{"formula": "FePt5Zn4", "sg": "P4/mmm", "case": "(110) face, 6.0 Å film", "xc": "PBEsol", "highest spin magnetic moment among all atomic sites [μ_B]": 3.240}
{"formula": "Na2CrF4", "sg": "P2_1/c", "case": "(010) face, 14.0 Å film", "xc": "r²SCAN+rVV10", "highest spin magnetic moment among all atomic sites [μ_B]": 3.259}
{"formula": "scheelite-type strontium molybdate(VI)", "sg": "I4_1/a", "case": "H_{O} center, 2.5% H", "xc": "r²SCAN+D3(BJ)-ATM", "remark": "doubtful: differences from other cells or methods may come from unequal k-meshes, smearings or other settings", "highest spin magnetic moment among all atomic sites [μ_B]": 0.451}
{"formula": "K2CuPbN6O12", "sg": "Fmmm", "xc": "HSEsol", "highest spin magnetic moment among all atomic sites [μ_B]": 0.662}
{"formula": "SnMoO4", "sg": "I4_1md", "case": "(110) face, 4.7 Å film", "xc": "N12", "remark": "not the ground state", "highest spin magnetic moment among all atomic sites [μ_B]": 0.000}
{"formula": "vanadium trichloride", "sg": "P-31m", "xc": "r2SCAN", "highest spin magnetic moment among all atomic sites [μ_B]": 1.816}
{"formula": "Rb2VAs2", "sg": "Ibam", "xc": "LDA", "highest spin magnetic moment among all atomic sites [μ_B]": 1.522}
{"formula": "AgTl2CrCl6", "sg": "C2/m", "case": "(010) face, 10.3 Å film", "xc": "r2SCAN", "highest spin magnetic moment among all atomic sites [μ_B]": 2.923}
{"formula": "CsInVCl6", "sg": "P312", "xc": "WC", "remark": "not the ground state", "highest spin magnetic moment among all atomic sites [μ_B]": 2.533}
{"formula": "K2MgSnTe4", "sg": "I-42m", "case": "neutral K vacancy, 32-atom cell", "xc": "MGGAC", "highest spin magnetic moment among all atomic sites [μ_B]": 0.037}
{"formula": "Pt3Ni5", "sg": "Cmmm", "case": "neutral O_{i} center, 32-atom cell", "xc": "HSE12", "highest spin magnetic moment among all atomic sites [μ_B]": 1.428}
{"formula": "Li6CoO4", "sg": "P42/nmc", "xc": "r²SCAN+rVV10", "highest spin magnetic moment among all atomic sites [μ_B]": 2.467}
{"formula": "2H-zinc monoselenide", "case": "Sb_{Se} center, 1 in 18", "xc": "r²SCAN+D3(BJ)", "highest spin magnetic moment among all atomic sites [μ_B]": 0.212}
{"formula": "RuNbO4", "sg": "I4_1md", "case": "(110) face, 4.8 Å film", "xc": "r2SCAN", "highest spin magnetic moment among all atomic sites [μ_B]": 0.696}
{"formula": "ReCr2O6", "sg": "P42/mnm", "case": "(100) surface, 9.0 Å film", "xc": "HSE06", "highest spin magnetic moment among all atomic sites [μ_B]": 2.565}
{"formula": "cubic BaFeO3", "sg": "Pm-3m", "case": "As_{Fe} center, 1 in 7", "xc": "r2SCAN", "remark": "doubtful: the result may have an error that comes from the set-up or the analysis", "highest spin magnetic moment among all atomic sites [μ_B]": 3.439}
{"formula": "KAgReBr6", "sg": "P312", "xc": "r2SCAN", "highest spin magnetic moment among all atomic sites [μ_B]": 2.481}
{"formula": "Cs4RhO4", "sg": "C2/m", "case": "(010) face, 6.6 Å film", "xc": "AM05", "highest spin magnetic moment among all atomic sites [μ_B]": 1.480}
{"formula": "MnPdO4", "sg": "P-1", "xc": "r²SCAN+rVV10", "highest spin magnetic moment among all atomic sites [μ_B]": 2.518}
{"formula": "GdCuO2", "case": "(11-20) film, about 7 Å thick (on the ordered crystal's own axes), with Co for the outermost Gd", "xc": "HISS", "highest spin magnetic moment among all atomic sites [μ_B]": 6.934}
{"formula": "Co3C2Se2O10", "sg": "C2/m", "xc": "AM05", "highest spin magnetic moment among all atomic sites [μ_B]": 2.588}
{"formula": "BaYbLuNiO5", "sg": "Imm2", "xc": "HSE06", "remark": "4f moments left out", "highest spin magnetic moment among all atomic sites [μ_B]": 1.702, "mixing energy relative to BaYb2NiO5 and BaLu2NiO5 in the Immm structure [meV per atom]": 0.111}
{"formula": "RuRhCo", "sg": "P3m1", "xc": "HSE06", "highest spin magnetic moment among all atomic sites [μ_B]": 2.224}
{"formula": "MnAs2F12", "sg": "P-1", "xc": "r2SCAN", "highest spin magnetic moment among all atomic sites [μ_B]": 4.447}
{"formula": "MnVP2O8F2", "sg": "P-1", "xc": "r²SCAN+rVV10", "highest spin magnetic moment among all atomic sites [μ_B]": 3.423}
{"formula": "MnAu3", "case": "thin (0001)-oriented layer, about 9 Å thick, with Pd for the outermost Au", "xc": "HSE06", "highest spin magnetic moment among all atomic sites [μ_B]": 4.628}
{"formula": "MnBeSe2", "sg": "P-4m2", "xc": "LDA", "highest spin magnetic moment among all atomic sites [μ_B]": 4.132}
{"formula": "Cr2Ti3CN4", "sg": "R3m", "xc": "HISS", "highest spin magnetic moment among all atomic sites [μ_B]": 2.574}
{"formula": "SrMoF6", "sg": "P312", "xc": "PBEsol", "highest spin magnetic moment among all atomic sites [μ_B]": 1.235}
{"formula": "TiMnO4", "sg": "P2/c", "case": "(001) face, 7.3 Å film", "xc": "LDA", "remark": "not the ground state", "highest spin magnetic moment among all atomic sites [μ_B]": 2.803}
{"formula": "Tl2MnSnCl6", "sg": "R-3", "case": "(11-20) face, 11.1 Å film", "xc": "r²SCAN+rVV10", "remark": "not the ground state; doubtful: the result may have an error that comes from the set-up or the analysis", "highest spin magnetic moment among all atomic sites [μ_B]": 4.503}
{"formula": "EuVO4", "sg": "I41/a", "case": "(001) surface, 5.7 Å film", "xc": "r2SCAN", "highest spin magnetic moment among all atomic sites [μ_B]": 6.038}